{"formula": "InGa2AlAs4", "sg": "Pmm2", "case": "Cd substituting for In, 1 in 4", "xc": "PBEsol", "remark": "doubtful", "total spin magnetic moment of the cell [μB]": 0.287, "maximum atom-resolved spin moment [μB]": 0.036}
{"formula": "Zr3GeO8", "sg": "I-42m", "case": "Re substituting for Zr (4-fold site), 1 in 12", "xc": "LDA", "total spin magnetic moment of the cell [μB]": 0.999, "maximum atom-resolved spin moment [μB]": 0.739}
{"formula": "CdMgS2", "sg": "P-4m2, tetragonal", "case": "substitutional Au on the Mg site, on 1 of 8 sublattice sites", "xc": "r2SCAN", "total spin magnetic moment of the cell [μB]": 1, "maximum atom-resolved spin moment [μB]": 0.308}
{"formula": "beta-GaSe", "sg": "P6_3/mmc, hexagonal", "case": "substitutional Be on the Ga site, on 1 of 16 sublattice sites", "xc": "rMS-RPBEl", "remark": "doubtful", "total spin magnetic moment of the cell [μB]": 0.222, "maximum atom-resolved spin moment [μB]": 0.021}
{"formula": "Cu2CaSiS4", "sg": "I-42m, tetragonal", "case": "substitutional Co on the Cu site, on 1 of 8 sublattice sites", "xc": "PBEsol", "total spin magnetic moment of the cell [μB]": 2, "maximum atom-resolved spin moment [μB]": 1.543}
{"formula": "cubic GaP", "case": "substitutional Cr on the Ga site, on 1 of 27 sublattice sites", "xc": "PBEsol", "total spin magnetic moment of the cell [μB]": 3, "maximum atom-resolved spin moment [μB]": 2.580}
{"formula": "CrF5", "sg": "Pbcm, orthorhombic", "case": "substitutional vanadium on the Cr site, on 1 of 4 sublattice sites", "xc": "r2SCAN+rVV10", "total spin magnetic moment of the cell [μB]": 3, "maximum atom-resolved spin moment [μB]": 0.879}
{"formula": "Ba2H3Br", "sg": "P-3m1, trigonal", "case": "substitutional O on the H site (12-fold site), 8.33% O doping", "xc": "r2SCAN+D3(BJ)", "remark": "doubtful: the moment doesn't fit the electron count, so bands are partly filled on this k-mesh", "total spin magnetic moment of the cell [μB]": 0.556, "maximum atom-resolved spin moment [μB]": 0.095}
{"formula": "BiSF", "sg": "Pnma", "case": "neutral F interstitial, 24-atom cell", "xc": "rVV10", "total spin magnetic moment of the cell [μB]": 1, "maximum atom-resolved spin moment [μB]": 0.425}
{"formula": "Sc2SiO5", "sg": "I4_1/amd, tetragonal", "case": "neutral Sc vacancy, simulation box of 32 atoms", "xc": "r2SCAN", "total spin magnetic moment of the cell [μB]": 3, "maximum atom-resolved spin moment [μB]": 0.557}
{"formula": "Ga5InS6", "sg": "P3m1, trigonal", "case": "substitutional Cd on the In site, on 1 of 4 sublattice sites", "xc": "rVV10", "remark": "doubtful", "total spin magnetic moment of the cell [μB]": 0.331, "maximum atom-resolved spin moment [μB]": 0.023}
{"formula": "SnCrO4", "sg": "I-4m2, tetragonal", "case": "neutral Sn vacancy, simulation box of 30 atoms", "xc": "HSEsol", "total spin magnetic moment of the cell [μB]": 6, "maximum atom-resolved spin moment [μB]": 2.042}
{"formula": "Ru2NaKO6", "sg": "C2/c, monoclinic", "case": "substitutional Li on the Na site, 25% Li doping", "xc": "PBEsol", "remark": "not the ground state", "total spin magnetic moment of the cell [μB]": 8, "maximum atom-resolved spin moment [μB]": 0.452}
{"formula": "pseudowollastonite-type SrSiO3", "case": "substitutional Nb on the Si site (site 2 of 2), on 1 of 6 sublattice sites", "xc": "r2SCAN+rVV10", "total spin magnetic moment of the cell [μB]": 1, "maximum atom-resolved spin moment [μB]": 0.432}
{"formula": "SnSr2O4", "sg": "Cmce, orthorhombic", "case": "substitutional Ag on the Sr site, on 1 of 8 sublattice sites", "xc": "vdW-DF", "total spin magnetic moment of the cell [μB]": 1, "maximum atom-resolved spin moment [μB]": 0.314}
{"formula": "CdAl2SnO6", "sg": "R3", "case": "neutral Al-on-Sn antisite, 40-atom cell", "xc": "r2SCAN", "total spin magnetic moment of the cell [μB]": 1, "maximum atom-resolved spin moment [μB]": 0.087}
{"formula": "WZr3N6", "sg": "Cmc2_1, orthorhombic", "case": "neutral Zr vacancy (site 1 of 2), simulation box of 40 atoms", "xc": "optB86b-vdW", "remark": "doubtful", "total spin magnetic moment of the cell [μB]": 0.314, "maximum atom-resolved spin moment [μB]": 0.061}
{"formula": "Ba4Zr3O10", "sg": "I4/mmm", "case": "P substituting for O (site 3 of 4), 1 in 20", "xc": "DD-RSH-CAM", "remark": "doubtful", "total spin magnetic moment of the cell [μB]": 1, "maximum atom-resolved spin moment [μB]": 0.637}
{"formula": "NiAg2O2", "sg": "R-3m, rhombohedral", "case": "substitutional N on the O site, 12.5% N doping", "xc": "r2SCAN", "remark": "doubtful", "total spin magnetic moment of the cell [μB]": 2.128}
{"formula": "Sn3Br2I4", "sg": "P-3m1", "case": "neutral Li interstitial, 36-atom cell", "xc": "MS1", "remark": "doubtful", "total spin magnetic moment of the cell [μB]": 0.334, "maximum atom-resolved spin moment [μB]": 0.058}
{"formula": "Li5NBr2", "sg": "Immm, orthorhombic", "case": "substitutional Te on the Br site, on 1 of 8 sublattice sites", "xc": "r2SCAN+D3(BJ)", "total spin magnetic moment of the cell [μB]": 1, "maximum atom-resolved spin moment [μB]": 0.206}
{"formula": "FeMn2S4", "sg": "Cm", "case": "neutral Fe vacancy, 28-atom cell", "xc": "HISS", "total spin magnetic moment of the cell [μB]": 1.992, "maximum atom-resolved spin moment [μB]": 4.119}
{"formula": "CaSb2O4", "sg": "C2/m", "case": "neutral H interstitial, 28-atom cell", "xc": "PBEsol+D3(BJ)", "remark": "doubtful", "total spin magnetic moment of the cell [μB]": 0.000, "maximum atom-resolved spin moment [μB]": 0.000}
{"formula": "As2Se3", "sg": "C2/m, monoclinic", "case": "substitutional Ru on the As site (6-fold site), on 1 of 12 sublattice sites", "xc": "rVV10", "remark": "doubtful: the moment doesn't fit the electron count, so bands are partly filled on this k-mesh", "total spin magnetic moment of the cell [μB]": 0.750, "maximum atom-resolved spin moment [μB]": 0.415}
{"formula": "SrCsF3", "sg": "P4/mbm, tetragonal", "case": "neutral Cs on the Sr site, simulation box of 40 atoms", "xc": "r2SCAN", "total spin magnetic moment of the cell [μB]": 1, "maximum atom-resolved spin moment [μB]": 0.170}
{"formula": "Co3NiAl3", "sg": "R3m", "case": "Ru substituting for Co (site 1 of 3), 8.33% Ru", "xc": "r2SCAN", "remark": "doubtful", "total spin magnetic moment of the cell [μB]": 20.18}
{"formula": "KICl2", "sg": "R-3m, rhombohedral", "case": "substitutional Te on the I site, on 1 of 7 sublattice sites", "xc": "PBEsol", "total spin magnetic moment of the cell [μB]": 1, "maximum atom-resolved spin moment [μB]": 0.436}
{"formula": "clausthalite (PbSe)", "case": "substitutional Pt on the Pb site, on 1 of 16 sublattice sites", "xc": "r2SCAN+rVV10", "remark": "doubtful: the moment doesn't fit the electron count, so bands are partly filled on this k-mesh", "total spin magnetic moment of the cell [μB]": 0.985, "maximum atom-resolved spin moment [μB]": 0.298}
{"formula": "AlRbPH", "sg": "P6_3mc, hexagonal", "case": "substitutional Sn on the P site, on 1 of 18 sublattice sites", "xc": "r2SCAN+rVV10", "total spin magnetic moment of the cell [μB]": 1, "maximum atom-resolved spin moment [μB]": 0.251}
{"formula": "Hf3ZrS7Se", "sg": "Pm", "case": "neutral S vacancy (site 4 of 7), 24-atom cell", "xc": "rVV10", "remark": "doubtful", "total spin magnetic moment of the cell [μB]": 0.377, "maximum atom-resolved spin moment [μB]": 0.037}
{"formula": "Li3H3N2", "sg": "Pm, monoclinic", "case": "neutral N vacancy (4-fold site), simulation box of 32 atoms", "xc": "PBEsol+SOC", "remark": "doubtful: the moment doesn't fit the electron count, so bands are partly filled on this k-mesh", "total spin magnetic moment of the cell [μB]": 0.754, "maximum atom-resolved spin moment [μB]": 0.044}
{"formula": "rhombohedral BiFeO3", "sg": "R3c", "case": "B substituting for Fe, 1 in 8", "xc": "r2SCAN", "total spin magnetic moment of the cell [μB]": 5, "maximum atom-resolved spin moment [μB]": 3.890}